Calculated properties

At the r²SCAN+rVV10 level, a free-standing (110) film of 6 cation layers cut from tetragonal (P42/nmc) HfO2 (indexed on a 3.6 × 3.6 × 5.2 Å cell, with 1 × (O replaced by 2 Cl) on each face per 26 Å² cell) (remark: not checked against measurements; the film left that phase as it relaxed, and what it became depends on the search) shows an excess energy per surface area (mean of both faces, relative to the crystal and free HCl and H2O at 0 K) of 0.931 J/m², an energy relative to the bulk monoclinic (P21/c) phase and free HCl and H2O at 0 K of 379.7 meV per cation and a magnitude of the difference between its faces' vacuum levels of 0.00 eV.

At the ωB97M-V without VV10//ωB97X-D3(BJ) level, gaseous Si(SiCl3)Cl (name: chloro(trichlorosilyl)silicon) (remark: not checked against measurements) shows a mean static electronic polarizability of 16.7 Å³.

At the r2SCAN meta-GGA level, an H atom (neighbours Zn at 1.67 Å (which has 3 O), Zn at 1.78 Å (4 O); nearest O at 2.46 and 2.71 Å) at interstitial H (charge 0; as H on metal; nearest metals Zn at 1.7 Å, Zn at 1.8 Å, Zn at 3.1 Å, Zn at 3.3 Å and Ga at 3.3 Å) in gallium zinc oxide (amorphous, 1 Ga per 5 Zn) (remark: a learned potential made the glass; the structure isn't a minimum in HSE06; this form is never the stable one in HSE06) shows a net s spin on the atom (in its PAW sphere) of 0.075 electrons.

According to r²SCAN+rVV10, the reaction Al* + 3 F* + 3 Hhfac(g) → Al vacancy + Al(hfac)3(g) + 3 HF(g) at a top Al atom (originally bonded to 4 F and 2 O) on amorphous AlOF (after surface restructuring, in a cell of 1.39 nm²) (remark: this method missed its lab check on which materials etch; one site of one small amorphous model) has an overall reaction energy per atom removed of 4.03 eV.

According to r2SCAN meta-GGA, an In atom (neighbours O at 2.17, 2.17, 2.17, 2.26, 2.28 and 2.32 Å; nearest metal Zn at 3.19 Å) in a-InGaZnO4 obtained at a quenching rate of 270 K ps⁻¹ (no defects, quench #8) (remark: not checked against measurements; a learned potential made the glass) has an initial-state In 1s binding-energy shift (relative to its element's mean in the defect-free film) of -0.01 eV.

According to DD-PBE0 on HSE06 geometries, N replacing O (N_O) in rutile GeO2 (charge +2, spin 1/2, about C1 symmetry, nucleus: O with 1 N at 1.41 Å and 3 Ge at 1.98 to 2.18 Å, 1.41 Å from the atom with the most spin) (remark: this charge is never the stable one) has an isotropic ¹⁷O hyperfine coupling a of -7.98 MHz, an axial ¹⁷O hyperfine coupling b (A∥ = a + 2b) of -13.3 MHz, a quadrupole coupling eQVzz/h of ¹⁷O of -13.2 MHz and a net spin on the atom (in its Voronoi cell) of 0.059 electrons.

According to harmonic transition-state theory on optB88-vdW//rev-vdW-DF2, the decomposition of surface-bound Ti(C6H6)2 to surface-bound Ti(C6H6) and C6H6 on silicon-terminated C54-TiSi2(111) (remark: the same calculation in rev-vdW-DF2 missed its lab check on barriers; the saddle is mainly another motion than the bond's breaking) has a log10 of the forward rate constant in s⁻¹ (200 °C) of 5.7, a log10 of the forward rate constant in s⁻¹ (300 °C) of 7.0, a log10 of the forward rate constant in s⁻¹ (400 °C) of 8.0, a log10 of the backward rate constant in s⁻¹ (300 °C, per site at unit coverages) of -7.5 and a log10 of the reaction probability per collision from the gas (300 °C) of -0.9.

According to r2SCAN meta-GGA, HfO2 in the tetragonal P42/nmc structure with Sc replacing 6.25% of the cations, charge-balanced by vacancies on 1.56% of the O sites (in-plane cell vectors of the polar phase's (111) plane scaled by +2% biaxial strain, own orientation of lowest energy, one special quasi-random Hf30Sc2O63 cell) (remark: the same calculation in r2SCAN+rVV10 missed its lab check; the tetragonal cell is distorted, and is tetragonal only on average) has a mean static permittivity (at fixed strain) of 29.8, a static permittivity normal to the film (at fixed strain, with its fourfold axis at about 55° to the film's normal) of 25.2, a lowest principal static permittivity (at fixed strain) of 18.3, a middle principal static permittivity (at fixed strain) of 28.4 and a highest principal static permittivity (at fixed strain) of 42.8.

According to r²SCAN+rVV10, EtOH adsorbed on chlorinated rutile TiO2(110), with 2.6 terminal Cl and 2.6 bridging Cl per nm² (coverage 0.87 per nm², intact) has a deformation energy of the surface of 0.36 eV, a deformation energy of the adsorbate of 0.07 eV, an interaction energy of the deformed adsorbate and surface of -2.05 eV and a nonlocal dispersion term of the adsorption energy of -0.35 eV.

At the rev-vdW-DF2 level, SiH2N(C(CH3)(NCH(CH3)2))(CH(CH3)2) adsorbed on Ni/Si-terminated NiSi(010) (axes b < a < c) shows a N-Si bond length within the adsorbate of 1.75 Å and a longest Si-H bond length within the adsorbate of 1.63 Å.

According to HSE06-D3(BJ)//r²SCAN+rVV10, the reaction Be (adatom) + In (top layer) → Be (top layer) + In (adatom) (incorporation of an adatom) on clean InN (11-20) (cell cross-section 1.40 nm² parallel to the surface) (remark: not checked against measurements) has an incorporation energy (negative if favourable) of -2.34 eV.

According to r2SCAN meta-GGA, an O atom (bonded to 2 In and 2 Zn; 2.60 Å from the defect) at an O vacancy holding one H (charge +1; as H on metal; the missing O was bonded to 2 Ga and 1 Zn; nearest metals Ga at 1.7 Å, Ga at 1.9 Å, Zn at 2.0 Å, In at 3.2 Å and Zn at 3.4 Å) in amorphous In-Ga-Zn-O (In:Ga:Zn = 1:1:2) (remark: such values missed their lab check; a learned potential made the glass) has a quadrupole coupling C_Q of ¹⁷O of 1.87 MHz and a field-gradient asymmetry η of 0.81.

According to BEEF-vdW on rescaled rev-vdW-DF2 geometries, substitutional I at the Si site 0.4 Å below the Sc-terminated ScSi(010) surface (axes c < a < b, I relaxes off the site) (remark: the same calculation in rev-vdW-DF2 missed its lab check on pure metals; run without spin, though it may be magnetic) has a substitution energy (I taken from gaseous HI minus ½ H2, Si returned to solid Si) of -1.47 eV and a segregation energy (from the like site 5.4 Å deep, negative if this site is favored) of -3.84 eV.

At the ωB97M(2)//PBE0-D3(BJ) level, the gas-phase reaction CF3Cl → CF3 + Cl shows a bond dissociation enthalpy at 298 K of 362.8 kJ/mol.

According to r²SCAN with HSE06 band edges, a Si interstitial (Si_i) in C-type Y2O3 (optimal growth conditions for doping, Si at 0 eV on a chemical-potential scale where the pure element is 0) (remark: a lower state may be missing; not checked against measurements) has a formation energy with Fermi level at valence band top (charge +2) of -3.90 eV, a formation energy with Fermi level at valence band top (charge +1) of 0.57 eV, a formation energy with Fermi level at valence band top (charge 0) of 4.52 eV, a formation energy with Fermi level at valence band top (charge -1) of 9.32 eV and a formation energy with Fermi level at valence band top (charge -2) of 14.15 eV.

At the ωB97X-D3(BJ) level, the transition state of the gas-phase ligand exchange SiH3N(CH3)2 + Al(CH3)3 → SiH2(CH3)(N(CH3)2) + AlH(CH3)2 (singlet reaction channel) shows a Al-H distance (forming bond) of 1.69 Å and a Al-H Mayer bond order (forming bond) of 0.40.

According to HSE06 band edges on the r²SCAN+rVV10 line-up, a shorted capacitor of wurtzite Al0.75Y0.25N (0001) between Si-ended CoSi2(111) electrodes (8 cation planes thick, ordered alloy with zigzag chains of the rarer cation, fluorite-type CoSi2 strained to fit the film, abrupt single-domain model) (remark: this method missed its lab check; an electrode reconstructed) has an electron barrier (interface that the polarization points away from) of 1.06 eV, an electron barrier (interface that the polarization points toward) of 1.63 eV, a hole barrier (interface that the polarization points away from) of 2.99 eV and a hole barrier (interface that the polarization points toward) of 2.42 eV.

According to PBE0-D3(BJ)//ωB97X-D3(BJ), dissociative electron capture by AlCl(NiPr2) in the gas phase giving AlCl + NiPr2⁻ (remark: not checked against measurements) has a thermochemical threshold energy at 0 K of 1.24 eV.

According to transition-state theory on r²SCAN+rVV10 (no better than guessing on published processes), the initial uptake of bis(cyclopentadienyl)ruthenium after the inhibitor bis(dimethylamino)dimethylsilane (100 Pa; a full layer wherever it stays) on bare Ru(0001) versus methylated amorphous SiO2 (a model of SiOCH), with 2.8 Si-CH3 and 1.4 OH per nm² (precursor at 10 Pa) (remark: this method missed its lab check on sticking probabilities; first steps on ideal surfaces, not a film's selectivity; one patch of a glass that a learned potential made; the slab may have a lower form; this approach missed its lab check on selectivity; uptake on Ru(0001) may be too high) has a log10 of the uptake rate on Ru(0001) over that on SiOCH (150 °C) of 20.7, a log10 of the uptake rate on Ru(0001) over that on SiOCH (250 °C) of 15.8 and a log10 of the uptake rate on Ru(0001) over that on SiOCH (350 °C) of 12.5.

According to transition-state theory on optB88-vdW//r²SCAN+rVV10, Hf(NO3)4 adsorbed on β-Si3N4(0001) with 6.0 OH and 6.0 NH per nm² (1.50 nm² cell, gas at 10 Pa) (remark: not checked against measurements; includes a surface proton's move; the slab has a lower form) has a log10 of the equilibrium fractional coverage by the intact molecule, ignoring reactions (250 °C) of 0.0.

According to DFT (PBEsol), interstitial B at the Σ5 (210)[001] symmetric tilt grain boundary in NiAl with the CsCl structure (0.73 nm² per solute atom) (remark: not checked against measurements) has a Rice-Wang change in the work of separation per solute atom (negative if embrittling) (solute at its most stable site on either fracture surface) of -0.18 eV.

At the r2SCAN meta-GGA level, the Si-terminated fluorite NiSi2(111) / 7 atomic planes of Ta-terminated rock-salt TaN(111) / Si-terminated fluorite NiSi2(111) junction (layers given from bottom to top, coincidence supercell of 3:4:3 surface cells, strain ≤ 3%, close-packed directions rotated by 30° then 30° from one crystal to the next, both leads in the same orientation) (remark: an idealized interface) shows an interlayer spacing (between the lower NiSi2 and the TaN) of 2.11 Å, a shortest Si-N distance (between the lower NiSi2 and the TaN) of 3.33 Å, a shortest Si-Ta distance (between the lower NiSi2 and the TaN) of 2.48 Å and a shortest Ni-Ta distance (between the lower NiSi2 and the TaN) of 2.94 Å.

At the scalar-relativistic r²SCAN level, an isolated pair of neutral Se and Ba atoms (lowest electronic state found, spin-unrestricted) shows a net number of unpaired spins (1.3 Å apart) of 2, a net number of unpaired spins (1.4 Å apart) of 2, a net number of unpaired spins (1.5 Å apart) of 0.00, a net number of unpaired spins (1.8 Å apart) of 0.00, a net number of unpaired spins (2 Å apart) of 0.00 and a net number of unpaired spins (2.2 Å apart) of 0.00.

At the HSE06 on r²SCAN+rVV10 geometries level, scandium and niobium co-doped o-HfO2 (Pbcn), dopant contents 3.12% Sc and 3.12% Nb of cation sites (0 GPa, Hf30ScNbO64 quasirandom supercell, single configuration) (remark: not checked against measurements) shows an energy relative to the polar Pca21 phase of -10.0 meV per formula unit.

At the harmonic transition-state theory on optB88-vdW//rev-vdW-DF2 level, the reaction Al(CH3)3I* + Cu* → Al(CH3)2I* + Cu(CH3)* on Al-terminated θ-CuAl2(001) (remark: the same calculation in rev-vdW-DF2 missed its lab check on barriers; only an estimate, as no saddle converged) shows a log10 of the backward rate constant in s⁻¹ (300 °C, per site at unit coverages) of 1.0.

According to LC-ωPBE, an N(Si)2 dangling-bond defect near the Si(001)/Si2N2O interface (4.6 Å into the amorphous Si2N2O from interface 1, total charge 0, reaction: N• + H2 → N-H + H) (remark: one path at one site in one model; not checked against measurements) has a reverse barrier of 0.72 eV.

At the r2SCAN meta-GGA level, an O atom (bonded to 1 In, 1 Ga and 1 Zn; 1.55 Å from the defect) at interstitial H (charge -1; as a hydroxyl; nearest metals Ga at 2.3 Å, In at 2.4 Å, Ga at 2.6 Å, Zn at 2.6 Å and In at 2.6 Å) in amorphous In-Ga-Zn-O (In:Ga:Zn = 1:2:1) (remark: such values missed their lab check; a learned potential made the glass; metals trap two of the electrons, and in HSE06 such forms are almost never as stable as charge +1; includes a lasting rearrangement of the glass) shows a quadrupole coupling C_Q of ¹⁷O of 4.32 MHz and a field-gradient asymmetry η of 0.26.

According to rev-vdW-DF2//r²SCAN+rVV10, MoO2Cl2 adsorbed on a full inhibitor layer of hexanethiol (bound by HexSH + OH* → C6H13S* + H2O; 4.5 per nm²), less one molecule per cell, on a-Al2O3 with an OH site density of 7.2 sites/nm² (cell footprint 1.11 nm²) (remark: not checked against measurements; includes a rearrangement of the surface; one patch of a glass that a learned potential made; the slab has a lower form) has a molecular adsorption energy (negative if bound) of -0.40 eV.

According to r²SCAN with semicore states, an In atom (bonded to 6 O at 2.06 to 2.56 Å) in amorphous In-Ga-Zn-O (In:Ga:Zn = 2:1:1) (no defects, quench #4) (remark: such values missed their lab check, which had only other elements; a learned potential made the glass) has a quadrupole coupling C_Q of ¹¹⁵In of 304 MHz.

At the transition-state theory on optB88-vdW//r²SCAN+rVV10 level, H2 adsorbed on Cu2O(100) with 5.6 bridging OH per nm² (a model of copper's native oxide), carrying the product of Ru(EtCp)2 → C14H17Ru* + H* (by C-H scission, and then H2O leaves to the gas, taking the surface's OH with it) (10 Pa gas pressure, 1.43 nm² cell) (remark: not checked against measurements; the precursor's own reaction is doubtful; the reference surface relaxed to a lower form) shows a log10 of the equilibrium fractional coverage by the intact molecule, ignoring reactions (250 °C) of -7.6.

At the PBE0-D3(BJ) level, the gas-phase reaction AlCl2(OMe) → AlCl2 + OMe shows a Al-O distance to the leaving ligand in the reactant of 1.665 Å, a total Wiberg-Mayer bond order to the leaving ligand of 0.80, a relaxed force constant of the bond that breaks of 434 N/m, a Bader charge on the leaving ligand in the reactant of -0.83 e and an electronic dissociation energy to unrelaxed fragments of 460 kJ/mol.

At the LAK ΔSCF on r²SCAN geometries level, an In atom (with a share of the trapped electrons; neighbours O at 2.08, 2.11 and 2.13 Å; nearest metal Zn at 2.63 Å; 3.43 Å from the defect) at interstitial H (charge -1; as a hydroxyl; nearest metals Zn at 2.3 Å, Zn at 2.3 Å, Zn at 2.5 Å, In at 2.7 Å and In at 3.1 Å) in amorphous In-Ga-Zn-O (In:Ga:Zn = 4:2:3) (remark: not checked against measurements; a learned potential made the glass; it may ionize in a larger cell; metals trap two of the electrons, and in HSE06 such forms are almost never as stable as charge +1; without the cell's charged background, about 0.2 eV higher per unit of positive charge) shows a core-level In 3d binding-energy shift (relative to its element's mean in the defect-free film) of -1.00 eV.